First-principles data

a parallel bilayer of HfS2 on H-MoTe2 in AbA AbC stacking (sites lettered from the bottom, anions in capitals, strained to a common lattice) was studied in LDA (remark: not checked against measurements; rough, as the gap is nearly or fully closed), where its stacking energy referenced to AbA BcA equals 87.21 meV per unit cell, its vertical separation between the closest atomic planes of neighboring layers equals 3.659 angstrom and its potential step (top vacuum minus bottom vacuum) equals -435.9 mV. The reaction [C2H5S]* + HfCp(NMe2)3 → NMe2* + [C2H5S]Hf(C5H5)(NMe2)2 (HfCp(NMe2)3 = (cyclopentadienyl)tris(dimethylamido)hafnium) at a full inhibitor layer of ethanethiol (bound by EtSH → C2H5S* + ½ H2; 6.1 per nm²) on pristine Cu(111) (1.48 nm² surface unit cell, gas-phase pressure of 10 Pa) was studied in transition-state theory on r²SCAN+rVV10 (remark: not checked against measurements; a higher saddle may lie on the way; a surface atom is drawn up, over an unknown barrier; an inhibitor lifts off the surface, over an unknown barrier; an unconfirmed saddle; with estimated vibrations), where its Arrhenius activation energy referenced to the adsorbed state at 250 °C equals 2.65 eV, its log10(ν / s⁻¹) of the reaction out of the adsorbed state at 250 °C equals 9.8, its log10 of the rate constant from the adsorbed state in s⁻¹ at 250 °C equals -15.8, its log10 of the backward rate constant (s⁻¹) at 250 °C equals 12.8 and its log10 of the reaction probability at 250 °C equals -30.8. the gas-phase reaction Al(N(CH3)2)Cl2 → Al(N(CH3)2)Cl + Cl was studied in a collision-limit estimate on r²SCAN-D4//PBE0-D3(BJ) with Lindemann falloff (remark: not checked against measurements), where its lg(k_upper / s⁻¹) at 300 °C, 100 Pa of N₂ equals -27.0. Within r²SCAN-D4//ωB97X-D3(BJ), the gas-phase DEA channel AsH(CH=CH2) + e⁻ → AsH⁻ + C₂H₃ (remark: not checked against measurements) is found to have a thermodynamic threshold (T = 0 K) of 1.88 eV. gaseous Hf(MeCp)(NMe2)⁺ (doublet, rearranged, cation of: (dimethylamido)(methylcyclopentadienyl)hafnium) was studied in ωB97X-D3(BJ), where its ZPVE equals 5.315 eV. Within PBE0-D3(BJ) on r²SCAN+rVV10 geometries, one NO molecule in amorphous Si₄O₅N₂ network (remark: not checked against measurements; a learned potential made the glass; the search can miss sites where the gas takes an electron or reacts; in some cells a structure isn't fully relaxed) is found to have an activation energy for diffusion, from the most stable site to the top of the easiest path through the glass (median of 5 cells) of 1.74 eV. Dissolved In in TiAl3 (space group I4/mmm) (rich limits set by the pure elements or spontaneous vacancies, ignoring other compounds) was studied in RPBE on r²SCAN geometries (remark: the same calculation in r2SCAN missed its lab check; this route is in doubt), where its activation energy for Al-vacancy-mediated diffusion at equilibrium under Ti-rich conditions, referenced to the most stable site equals 2.40 eV and its equilibrium activation energy for diffusion by the Al vacancy mechanism, relative to its most stable site (Al-rich limit) equals 2.92 eV. Substitutional Cu solute on the Zn site at the (0001) deformation fault (I2) in zinc oxide (space group P6₃mc, No. 186) (net charge -1 e) was studied in r2SCAN (remark: the charge may not stay on the guest), where its m_Cu at the fault-plane nearest site equals 0.26 μ_B and its local magnetic moment on Cu in the bulk-like region away from the fault equals 0.36 μ_B. MoCl5 adsorbed on a full inhibitor layer of acetylacetone (enol) (bound by Hacac + OH* → C5H7O2* + H2O; 2.8 per nm²), less one molecule per cell, on OH-covered wurtzite CoO(0001) (5.7 bridging OH/nm²) as a model for the native oxide on Co (1.40 nm² surface unit cell, gas-phase pressure of 10 Pa) was studied in transition-state theory on r²SCAN+rVV10 (remark: not checked against measurements; a surface atom is drawn up, over an unknown barrier; with estimated vibrations), where its log10(θ) at adsorption-desorption equilibrium for the intact molecule, 400 °C, reactions ignored equals 0.0. Within rev-vdW-DF2, CHCHCCHCH adsorbed on Al-terminated θ-CuAl2(001) is found to have a shortest adsorbate-to-substrate C–Al bond distance of 1.96 angstrom, a r(C–H) within the adsorbate of 1.10 angstrom and a d_max(C-C) within the adsorbate of 1.44 angstrom. An O atom (neighbours Ga at 1.85 Å (which has 4 O), Ga at 1.90 Å (5 O), Ga at 1.99 Å (4 O); H at 2.21 Å; 2.22 Å from the defect) at interstitial H (charge -1; as H on metal; nearest metals Ga at 1.6 Å, Ga at 1.7 Å, Ga at 2.5 Å, Ga at 2.6 Å and Ga at 3.2 Å) in amorphous Ga2O3 was studied in HSE06 on r²SCAN geometries (remark: such values missed their lab check; a learned potential made the glass; usually not the lowest form at this charge), where its ¹⁷O quadrupole coupling C_Q (eQV_zz/h) equals 4.82 MHz and its EFG asymmetry parameter η equals 0.49. The reaction Si-H* + PCl3 → Si-Cl* + PHCl2 on Si(110), with one H on each top Si atom (1.25 nm² cell) was studied in optB88-vdW//r²SCAN+rVV10 (remark: not checked against measurements), where its reaction energy with the products still adsorbed, referenced to the separated reactants equals -0.90 eV, its energy of the separated products relative to the separated reactants equals -0.55 eV and its product desorption energy equals 0.35 eV. Within PBEsol (partly with r²SCAN force constants) + T-matrix and Boltzmann transport, a substitutional vanadium impurity in germanium-I (defect conc. 1E20/cm3, q = -1, 2 unpaired e⁻, excl. free-carrier scattering) (remark: the same calculation in r2SCAN missed its lab check on dopants that give free carriers; leaves out scattering by the defect's spin or reorientation; from a small supercell, whose images affect the defect strongly; the host's gap nearly or wholly closes in this functional) is found to have a mean rate of pure mass-difference scattering of phonons by defects at 0.5 THz of 0.0012 ns⁻¹, a mean rate of pure mass-difference scattering of phonons by defects at 1 THz of 0.022 ns⁻¹, a mean rate of pure mass-difference scattering of phonons by defects at 1.5 THz of 0.18 ns⁻¹, a mean rate of pure mass-difference scattering of phonons by defects at 2 THz of 1.4 ns⁻¹, a mean rate of pure mass-difference scattering of phonons by defects at 3 THz of 4.1 ns⁻¹ and a mean rate of pure mass-difference scattering of phonons by defects at 4 THz of 0.86 ns⁻¹. Within rev-vdW-DF2, one adsorbed Ir atom on the bare (110) surface of InAs (remark: the same calculation in r2SCAN+rVV10 missed its lab check on metal adatoms; the adatom is metastable, as it's lower once it enters or rearranges the surface; it lies within the top layers, so is no ordinary adatom) is found to have an adsorption energy relative to the free atom (negative = bound) of -5.284 eV. Within LDA, wurtzite Al₀.₇₅Sc₀.₂₅N doped with Ge (18.8% of cation sites), charge-compensated by cation vacancies (6.25% of cation sites) (σ = 0, Al₂₄Sc₁₂Ge₉N₄₈ SQS (one configuration), homogeneous P reversal, wurtzite → h-BN-like → inverted wurtzite) (remark: not checked against measurements) is found to have a polarisation switching barrier of 120.1 meV per formula unit, an end-point energy difference of the switching path (final minus initial) at fixed dopant arrangement of 11.6 meV per formula unit and a Ps along c (ΔP/2) of 109.9 μC/cm2. Si–Ge bond oxidation in Si(GeH₃)₂F-GeH₃ (SiGe model cluster) by aqueous HO₂⁻ (3 additional explicit water molecules, 1 M etchant, stepwise oxidation) was studied in r²SCAN-D4/SMD//B3LYP-D4 (remark: this method missed its lab check; no saddle was found, so a constrained structure stands in for it), where its Gibbs energy of activation Δ‡G for TS1 measured from the isolated reactants (formation of the Si-O bond, 25 °C) equals 27.1 kJ/mol. Within RPBE, P impurity at the bcc-Mo Σ11(332)[1-10] STGB (1 solute atom per 0.93 nm²) (remark: only its sign in r2SCAN was checked against measurements) is found to have a Rice-Wang change in work of separation per solute atom, solute at its most stable site on either fracture surface (negative if embrittling) of -1.18 eV. Within binary-encounter-Bethe (BEB) theory on Hartree-Fock orbitals with an ωB97M-V threshold, gaseous PdO(OH) (name: hydroxooxopalladium) (remark: not checked against measurements; its ionization threshold is unsure; Hartree-Fock's electronic state may differ from DFT's) is found to have a maximum of the total ionization cross section σ_ion(E) for electron collisions of 7.52 Å² and an electron energy at the peak of the ionisation cross section of 98 eV. Within HSE06, nitrogen vacancy near the Si₄O₅N₂/Si(001) interface (d = 1.7 Å from interface 1 into a-Si₄O₅N₂, local coordination 3 × Si) (remark: one site in one model) is found to have a total spin magnetisation in charge state -1 of 0.00 μ_B and a minimum silicon–silicon separation across the vacancy in the -1 charge state of 2.30 angstrom. Within rev-vdW-DF2 on r²SCAN+rVV10 geometries, a single Li adatom on free-standing pristine graphene under 6% biaxial tensile strain (remark: not checked against measurements) is found to have a penetration barrier through the sheet from the landing site of 5.04 eV. Within optB88-vdW//r²SCAN+rVV10, the reaction [C2H3O2]* + MoCp2H2 → H* + [C2H3O2]MoH(C5H5)2* (MoCp2H2 = bis(cyclopentadienyl)dihydridomolybdenum) at a full inhibitor layer of acetic acid (bound by AcOH → C2H3O2* + ½ H2; 5.6 per nm²) on clean TiN(100) surface (simulation cell cross-section 1.78 nm²) (remark: not checked against measurements) is found to have a reaction energy with the products still adsorbed, referenced to the separated reactants of 1.50 eV. the gas-phase dissociative ionization e⁻ + TaCl4(OPh) → TaCl4⁺ + OPh + 2 e⁻ was studied in ωB97M-V//ωB97X-D3(BJ) (remark: not checked against measurements), where its thermodynamic threshold (T = 0 K) equals 10.42 eV. the gas-phase DEA reaction ZnFCl + e⁻ → ZnF + Cl⁻ was studied in PBE0-D3(BJ)//ωB97X-D3(BJ) (remark: not checked against measurements), where its thermodynamic threshold (T = 0 K) equals 0.79 eV. an anatase cell of 8 TiO₂ units with lanthanum replacing 1 of the titanium atoms and 1 H in the interstices (lowest-energy configuration found, relaxed to zero stress, space group P1, parent anatase axes with a ≤ b, single domain at 0 K and constant strain) was studied in r²SCAN+rVV10 with PBEsol's Born charges and ε∞ (remark: this method missed its lab check; the cell is polar, so this may be a frozen ferroelectric's response), where its minimum principal static relative permittivity equals 25.9, its intermediate principal static relative permittivity equals 34.5 and its largest principal static dielectric constant equals 52.8. Mo/N-terminated β-Mo₂N(001) with adsorbed Mo(OH)Cl₄ was studied in optB88-vdW//rev-vdW-DF2 (remark: the same calculation in rev-vdW-DF2 missed its lab check), where its ΔE_form (ref. Mo(s), HCl(g), H₂O(g), H₂(g)) equals -7.46 eV. Within r²SCAN+rVV10, parallel-stacked bilayer GaSe halfway between the AbbA BccB and AbbA CaaC stackings (site letters run upward, cations lowercase and anions uppercase, external field D/ε0 measured along the upward surface normal, nuclei fixed) (remark: not checked against measurements) is found to have an energy relative to AbbA BccB stacking at 2 V/nm of 13.48 meV per unit cell. Within rev-vdW-DF2, pseudomorphic Ni on Pd(100) (remark: the same calculation in r2SCAN+rVV10 missed its lab check on wetting; the program warned about an electronic state) is found to have a per-atom atomization energy of the first adsorbed monolayer, to free atoms and the bare substrate of 4.54 eV. H_i defect in amorphous In-W oxide, cation ratio In:W = 14:1 (+1 charge state, W–OH–In hydroxyl, d(W–O) = 2.08 Å, d(In–O) = 2.21 Å, d(H···O) = 2.35 Å to the next O) was studied in r2SCAN (remark: a learned potential made the glass; this method's wavenumbers just missed their lab check), where its harmonic ν(O-H) equals 3767 1/cm, its O-H bond length equals 0.965 angstrom and its net atomic charge of H from Bader analysis equals 0.59 e. gaseous W(NtBu)2(NMe2)⁻ (anion of: bis(tert-butylimido)(dimethylamido)tungsten) was studied in ωB97M-V//ωB97X-D3(BJ), where its ground-state multiplicity equals 1. An O atom (neighbours Zn at 2.00 Å (which has 5 O), In at 2.16 Å (6 O), In at 2.20 Å (6 O), In at 2.21 Å (6 O); 3.61 Å from the defect) at an O vacancy holding one H (charge -1; as H on metal; the missing O was bonded to 4 In; nearest metals In at 1.7 Å, In at 2.2 Å, In at 2.3 Å, In at 2.6 Å and In at 3.7 Å) in amorphous phase of In-Ga-Zn-O with 5:1:6 cation stoichiometry was studied in LAK on r²SCAN geometries (remark: such values missed their lab check; a learned potential made the glass; it may ionize in a larger cell; metals trap two of the electrons, and in HSE06 such forms are almost never as stable as charge +1), where its ¹⁷O quadrupole coupling C_Q (eQV_zz/h) equals 2.32 MHz and its EFG asymmetry parameter η equals 0.03. Ti₂Ag (space group I4/mmm, No. 139) (r²SCAN geometry) was studied in r²SCAN+SOC + Boltzmann transport with a constant relaxation time (remark: the same calculation in r2SCAN missed its lab check on Hall coefficients for a constant mean free path), where its ordinary low-field Hall coefficient RH for B ∥ a at 295 K (negative for electrons) equals 2.39 ×10⁻¹⁰ m³/C, its 295 K low-field ordinary Hall coefficient (B along c, electrons negative, holes positive) equals 2.40 ×10⁻¹⁰ m³/C and its orientationally averaged weak-field ordinary Hall coefficient at 295 K equals 2.40 ×10⁻¹⁰ m³/C. Within r2SCAN, a free-standing 1.36 nm thick (110) film of MoSi2 (space group I4/mmm) (6 atomic layers, 300 K, current along [1-10]) (remark: not checked against measurements) is found to have a ballistic conductance per unit width of 5.28 G₀/nm, a ballistic electrical conductance divided by cross-section area of 0.301 ×10¹⁵ S/m², a per-area ballistic conductance ratio (G/A)/(G/A)_bulk of 2.67 and an electrical conductivity normalized to the bulk value for the same constant relaxation time of 1.79.